Calculations on a shorted capacitor of tetragonal (P4mm) PbZr0.5Ti0.5O3 (001) between Ir-ended IrAl(001) electrodes (17 cation planes thick, ending in PbO, ordered alloy, CsCl-type IrAl strained to fit the film, abrupt single-domain model, planes counted from the interface that the polarization points away from) with r²SCAN+rVV10 (remark: not checked against measurements; the electrode is strained by up to 5.7%) yield an average Bader charge of the cations in cation plane 13 of 1.40 e, an average Bader charge of the cations in cation plane 14 of 2.45 e, an average Bader charge of the cations in cation plane 15 of 1.40 e, an average Bader charge of the cations in cation plane 16 of 2.45 e and an average Bader charge of the cations in cation plane 17 of 1.02 e.